1. indium gallium zinc oxide (space group P2/m), nearest-neighbor N$_{O}$–N$_{O}$ pair, Ga and Zn ordered in rows, charge +3, spin 1/2, on the O site with 2 Ga and 2 Zn at a mean 1.99 Å and the O site with 1 Ga and 3 In at a mean 2.15 Å, about Cs symmetry, nucleus: N with 1 N at 1.18 Å and 1 In at 2.35 Å, part of the defect and with the most spin: DD-PBE0 on HSE06 geometries isotropic ¹⁴N hfcc 10.4 MHz, ¹⁴N anisotropic hyperfine constant b (A∥ = a + 2b) 27.5 MHz, ¹⁴N nuclear quadrupole coupling constant 5.01 MHz, spin density integrated over the atom's Voronoi cell 0.505 electrons
2. non-crystalline Al$_2$O$_3$ layer over a non-crystalline InGaZn$_4$O$_7$ underlayer, O vacancy (charge +2; 5.1 Å into the amorphous Al2O3 from the interface; nearest its centre are Al at 1.8 Å, O at 1.9 Å and O at 2.1 Å) in a stack: PBEsol on HSE06 geometries (remark: atoms' shifts narrowly missed their lab check; one small model of the interface; includes a wider rearrangement of the stack) initial-state Al 2p BE with the defect minus that without it, for one atom 3.5 Å from the defect center 0.91 eV, initial-state O 1s BE with the defect minus that without it, for one atom 3.5 Å from the defect center 0.58 eV, initial-state Al 2p BE with the defect minus that without it, for one atom 3.6 Å from the defect center 1.17 eV, initial-state O 1s BE with the defect minus that without it, for one atom 3.6 Å from the defect center 0.70 eV, initial-state Al 2p BE with the defect minus that without it, for one atom 3.7 Å from the defect center 0.83 eV
3. diffusion of the Co self-interstitial along the coincidence interface of B20 CoSi(001) with TiN(001), matched at 4:9 surface cells, rotated by 0°, TiN strained by -2.4% and -2.4%: GGA-PBEsol (remark: the same calculation in r2SCAN missed its lab check; an idealized interface; not relaxed in its magnetic state; the interface was relaxed in a higher electronic state) ΔE$_{seg}$ (reference: same defect in bulk CoSi, negative = segregation favored) -4.72 eV
4. O vacancy in the interfacial region of orthorhombic Hf$_{0.5}$Zr$_{0.5}$O$_2$(100) on amorphous SiO$_2$, 0.7 Å into the orthorhombic Hf0.5Zr0.5O2 from interface 1, at a site bonded to 1 Hf + 1 Zr, Fermi level at the VBM of orthorhombic Hf0.5Zr0.5O2, against O2 molecules: HSE06 (remark: one site in one model; not checked against measurements) formation energy for a defect charge of +2 -2.86 eV, formation energy for a defect charge of +1 1.56 eV, formation energy for a defect charge of 0 6.44 eV
5. bimolecular gas-phase exchange InCl$_3$ + Al(C$_2$H$_5$)$_3$ → In(C$_2$H$_5$)Cl$_2$ + Al(C$_2$H$_5$)$_2$Cl: transition-state theory with Eckart tunneling on PW6B95-D3(BJ)//ωB97X-D3(BJ) (remark: not checked against measurements; in ωB97M-V at 300 °C it's limited by collisions, so only an upper bound; part of the path wasn't followed, so the barrier may be higher; overstated, as the saddle lies below the reactants) log10 of the bimolecular rate constant in cm³/(molecule·s) at 100 °C (high-pressure limit) -9.6, log10 of the bimolecular rate constant in cm³/(molecule·s) at 200 °C (high-pressure limit) -9.5, log10 of the bimolecular rate constant in cm³/(molecule·s) at 300 °C (high-pressure limit) -9.5, log10 of the bimolecular rate constant in cm³/(molecule·s) at 400 °C (high-pressure limit) -9.5
6. a-In–Ga–Zn–O with cation ratio In:Ga:Zn = 2:1:1, Ga atom (bonded to 4 O; 3.49 Å from the defect) at an O vacancy holding two H (charge 0; as two H on metals; the missing O was bonded to 4 In; nearest metals In at 1.9 Å, In at 2.4 Å, In at 2.6 Å, In at 3.5 Å and In at 3.6 Å): HSE06 on r²SCAN geometries (remark: such values missed their lab check; a learned potential made the glass; includes a lasting rearrangement of the glass) ⁷¹Ga QCC (C_Q) -13.1 MHz
7. α-cristobalite SiO$_2$(101) with 4.9 Q³ silanols/nm², surface O atom (bonded to Si, and to Sn of the adsorbate; 0.3 Å below the adsorbate-free surface's top heavy atom) beside the adsorbed product of the step Sn-O-H* + Hf(NMe2)4 → Sn-O-Hf(NMe2)3* + HNMe2 (earlier: SnCl4 binds at O-H and loses Cl as HCl, then H2O replaces the grafted group's Cl with OH, releasing HCl (three times)), coverage 0.61 per nm²: r²SCAN+rVV10 (remark: the product may have lower forms) r(O-Si) 1.60 Å, O–Sn bond length to the adsorbate 1.97 Å
8. diamond cubic elemental silicon (space group Fd$\bar{3}$m), nearest-neighbor S$_{Si}$–Au$_{Si}$ pair, charge -1, atom: Si with 3 Si at 2.32 to 2.34 Å and 1 Au at 2.34 Å, 2.3 Å from the defect: r²SCAN ΔSCF (remark: such values missed their lab check; one k-point can split like atoms by about 0.3 eV; the frozen core may make Si's shifts 10 to 20% too large) Si 2p core-level shift (CLS) referenced to the ideal bulk crystal -1.04 eV, initial-state contribution to the Si 2p core-level shift relative to the perfect crystal -1.00 eV, final-state relaxation contribution to the Si 2p BE shift from the perfect-lattice value -0.04 eV